Simulation summary

r2SCAN meta-GGA predicts that a neutral S vacancy in K2NiS2 (space group Immm) has a change of the net moment by a vacancy of 0.00 μB. r2SCAN meta-GGA predicts that a neutral N vacancy in Co₄VN₅ (space group I4̄, no. 82) has a change of the net moment by a vacancy of 0.00 μB. r2SCAN meta-GGA predicts that a neutral Se vacancy in NaSr4SnSe2S2 (space group P2/c) has a change of the net moment by a vacancy of 0.00 μB. r2SCAN meta-GGA predicts that a neutral O vacancy in SnAs₂O₇ (space group P2₁, no. 4) has a change of the net moment by a vacancy of 0.00 μB.